First-principles data

hybrid DFT (HSE06) run on C-type scandium sesquioxide, defect pair of nitrogen on the oxygen site and nitrogen on the oxygen site, most favourable atomic arrangement for each defect charge (remark: the supercell may bias an open shell's anisotropy; not checked against measurements) finished: slope of the formation energy with tensile biaxial strain in the (001) plane (charge +1, Fermi level at the valence band top, minimum over orientations) = -120 meV/%, slope of the formation energy with tensile biaxial strain in the (001) plane (charge +1, Fermi level at the valence band top, maximum over orientations) = 110 meV/%, slope of the formation energy with tensile strain under uniaxial stress along [110] (charge +1, Fermi level at the valence band top, minimum over orientations) = -46 meV/%, slope of the formation energy with tensile strain under uniaxial stress along [110] (charge +1, Fermi level at the valence band top, maximum over orientations) = 82 meV/%
DD-r2SCAN run on rutile tin(IV) oxide (P4_2/mnm, no. 136), defect pair of aluminum on the tin site and gallium on the tin site, most favourable atomic arrangement for each defect charge (remark: the supercell may bias an open shell's anisotropy; not checked against measurements) finished: slope of the formation energy with tensile biaxial strain in the (001) plane (charge -1, Fermi level at the valence band top) = 117 meV/%, slope of the formation energy with tensile strain under uniaxial stress along [100] (charge -1, Fermi level at the valence band top) = 23 meV/%
DD-r2SCAN run on alpha-quartz silicon(IV) oxide (P3_221, no. 154), defect pair of aluminum on the silicon site and boron on the silicon site, most favourable atomic arrangement for each defect charge (remark: the supercell may bias an open shell's anisotropy; not checked against measurements) finished: slope of the formation energy with tensile biaxial strain in the (001) plane (charge -1, Fermi level at the valence band top) = -5 meV/%, slope of the formation energy with tensile strain under uniaxial stress along [100] (charge -1, Fermi level at the valence band top, minimum over orientations) = -34 meV/%, slope of the formation energy with tensile strain under uniaxial stress along [100] (charge -1, Fermi level at the valence band top, maximum over orientations) = 32 meV/%